{"compound": "MgCoZn", "space_group": "Imma", "system": "(110) surface", "method": "r2SCAN", "surface energy [J m-2]": 1.53}
{"compound": "tetragonal Ti₂Si", "space_group": "I4/mcm, #140", "system": "(110) surface", "method": "r2SCAN", "surface energy [J m-2]": 2.67}
{"compound": "W3Fe3N", "space_group": "Fd-3m", "system": "(110) surface", "method": "r2SCAN", "surface energy [J m-2]": 2.79}
{"compound": "monoclinic ordered Mg₀.₇₅Hg₀.₂₅O", "space_group": "Cm, #8", "system": "(10-1) surface", "method": "r2SCAN", "surface energy [J m-2]": 1.08}
{"compound": "tetragonal Ag₂PrSi₂", "space_group": "I4/mmm, #139", "system": "(110) surface", "method": "r2SCAN", "surface energy [J m-2]": 1.32}
{"compound": "orthorhombic Ga₂SrS₄", "space_group": "Fddd, #70", "system": "(011) surface", "method": "r2SCAN", "surface energy [J m-2]": 0.48}
{"compound": "tetragonal MnGe₂", "space_group": "I4/mcm, #140", "system": "(101) surface", "method": "r2SCAN", "surface energy [J m-2]": 0.90}
{"compound": "Mn2CoSn", "space_group": "Imm2", "system": "(103) surface", "method": "r2SCAN", "surface energy [J m-2]": 1.12}